{"formula": "amorphous InGaZnO4", "case": "In atom (bonded to 5 O; to 6 O without the defect; 2.20 Å from the defect) at an O vacancy (charge +2; the missing O was bonded to 1 In, 1 Ga and 1 Zn; nearest metals In at 2.2 Å, Ga at 2.4 Å, Zn at 2.7 Å, Zn at 2.8 Å and In at 3.2 Å)", "xc": "HSE06 on r²SCAN geometries", "remark": "such values missed their lab check, which had only other elements; a learned potential made the glass", "¹¹⁵In quadrupolar coupling constant C_Q [MHz]": 202}